Calculations on Nᵢ–Fe_Ga in wurtzite GaN (P6₃mc, no. 186) (charge 0, spin 2, about Cs symmetry, nucleus: Ga with 4 N at 1.94 to 1.96 Å, 3.16 Å from the atom with the most spin, mean of 2 alike) with HSE06 (remark: the isotropic part lacks core polarization) yield a gallium-69 contact hyperfine constant of 8.68 MHz and an anisotropic part (A∥ − a_iso)/2 of the ⁶⁹Ga hyperfine interaction of 0.96 MHz.